Computed values

La4TiN5 (I4) by DFT-r2SCAN -> (ρλ)_max (worst transport axis) 39.1 ×10⁻¹⁶ Ω m²
La4ScMg5 (P4/mmm) by DFT-r2SCAN -> (ρλ)_max (worst transport axis) 89.9 ×10⁻¹⁶ Ω m²
TiPdZn (Ama2) by DFT-r2SCAN -> (ρλ)_max (worst transport axis) 48.2 ×10⁻¹⁶ Ω m²
Ca3Pt2P4 (C2/m) by DFT-r2SCAN -> (ρλ)_max (worst transport axis) 68.4 ×10⁻¹⁶ Ω m²
VMn2Ni9 (P4/mmm) by DFT-r2SCAN -> (ρλ)_max (worst transport axis) 200 ×10⁻¹⁶ Ω m²
MgZrCr (P4/nmm) by DFT-r2SCAN -> (ρλ)_max (worst transport axis) 237 ×10⁻¹⁶ Ω m²
Mg6Au5 (Immm) by DFT-r2SCAN -> (ρλ)_max (worst transport axis) 15.1 ×10⁻¹⁶ Ω m²
MgZrRh2 (P4/mmm) by DFT-r2SCAN -> (ρλ)_max (worst transport axis) 32.0 ×10⁻¹⁶ Ω m²
Hf4SnSiC2 (P-6m2) by DFT-r2SCAN -> (ρλ)_max (worst transport axis) 40.3 ×10⁻¹⁶ Ω m²
YGe3 (Cmcm) by DFT-r2SCAN -> (ρλ)_max (worst transport axis) 41.3 ×10⁻¹⁶ Ω m²
La2SiN3 (Cmce) by DFT-r2SCAN -> (ρλ)_max (worst transport axis) 29.0 ×10⁻¹⁶ Ω m²
SnVSe2 (P-6m2) by DFT-r2SCAN -> (ρλ)_max (worst transport axis) 44.5 ×10⁻¹⁶ Ω m²
HfPdAu (I4mm) by DFT-r2SCAN -> (ρλ)_max (worst transport axis) 18.8 ×10⁻¹⁶ Ω m²
Ca2YPt4Ga3 (P-4m2) by DFT-r2SCAN -> (ρλ)_max (worst transport axis) 30.7 ×10⁻¹⁶ Ω m²
YAg5Al7 (Imm2) by DFT-r2SCAN -> (ρλ)_max (worst transport axis) 24.2 ×10⁻¹⁶ Ω m²
Zr2CuZn6 (P-3m1) by DFT-r2SCAN -> (ρλ)_max (worst transport axis) 13.9 ×10⁻¹⁶ Ω m²